At the r²SCAN level, the exchange of a solute Mn atom with a neighboring Al vacancy in Al (space group Fm3̄m, cubic) (hop length 2.83 Å, hop vector (0, 0.5, 0.5) in units of the lattice vectors a, b, c) (remark: not checked against measurements) shows an activation barrier for the jump of 1.01 eV.
At the r²SCAN level, the exchange of a solute V atom with a neighboring Rh vacancy in Rh (space group Fm3̄m, cubic) (hop length 2.69 Å, hop vector (0, 0.5, 0.5) in units of the lattice vectors a, b, c) (remark: not checked against measurements; not relaxed in its magnetic state) shows an activation barrier for the jump of 1.60 eV.